Simulation summary

* TiSiC2 (P3m1): PBE calculated minimum direct band gap 1.364 eV
* zinc-blende SiGe, biaxially strained by -2.25% in the (001) plane: GW (G0W0@PBE) calculated minimum direct band gap 2.663 eV
* KLi3GeO4 (P-1, triclinic), biaxially strained by -1.5% in the (001) plane: PBE0@PBE calculated minimum direct band gap 6.292 eV
* Sb2Se2Te (R-3m), +3% biaxial strain in the (0001) plane, other dimensions held: LDA (remark: doubtful: the gap is so narrow that the bands may be crossed or inverted) calculated minimum direct band gap 0.045 eV